monoclinic PtGeSb [P2_1/c]; r2SCAN; field gradient Vzz (Ge) -12.2 ×10²¹ V/m²; quadrupole coupling size (Ge) 57.6 MHz; highest NQR line (Ge) 8.79 MHz
orthorhombic ZnPtLaCa [Amm2]; r2SCAN; field gradient Vzz (Pt) -31.2 ×10²¹ V/m²; field gradient's asymmetry (Pt) 0.73
hexagonal In3Au3CuPd2 [P-62m]; r2SCAN; field gradient Vzz (Au) 3.77 ×10²¹ V/m²; field gradient's asymmetry (Au) 0.03
hexagonal InPtCe [P-62m]; r2SCAN; field gradient Vzz (In) 1.10 ×10²¹ V/m²; quadrupole coupling size (In) 20.4 MHz; highest NQR line (In) 3.12 MHz
tetragonal GaPtMn2 [P4/mmm]; r2SCAN; field gradient Vzz (Pt) -18.2 ×10²¹ V/m²; field gradient's asymmetry (Pt) 0.55
tetragonal AuIr3Sr2Ge4 [P-4m2]; r2SCAN; field gradient Vzz (Au) 17.5 ×10²¹ V/m²; field gradient's asymmetry (Au) 0.00
tetragonal AuPd5Y2 [I4/mmm]; r2SCAN; field gradient Vzz (Au) -18.8 ×10²¹ V/m²; field gradient's asymmetry (Au) 0.00; quadrupole coupling size (Au) 248 MHz; highest NQR line (Au) 124 MHz
monoclinic Ga12FeMn [Pm]; r2SCAN; field gradient Vzz (Mn) 3.16 ×10²¹ V/m²; field gradient's asymmetry (Mn) 0.18; quadrupole coupling size (Mn) 25.2 MHz; highest NQR line (Mn) 7.51 MHz; field gradient Vzz (Fe) 3.45 ×10²¹ V/m²; field gradient's asymmetry (Fe) 0.69
La2PtZn5 [Cmcm]; r2SCAN; field gradient Vzz (Pt) 36.1 ×10²¹ V/m²; field gradient's asymmetry (Pt) 0.26
tetragonal Pt3FeCa2Si4 [P-4m2]; r2SCAN; field gradient Vzz (Fe) 0.96 ×10²¹ V/m²
monoclinic Zn2HgCl6 [C2/c]; r2SCAN+rVV10; field gradient Vzz (Hg) 20.6 ×10²¹ V/m²; field gradient's asymmetry (Hg) 0.56; quadrupole coupling size (Hg) 193 MHz; highest NQR line (Hg) 101 MHz
hexagonal AlAu2Sc [P6_3/mmc]; r2SCAN; field gradient Vzz (Au) -0.72 ×10²¹ V/m²; field gradient's asymmetry (Au) 0.00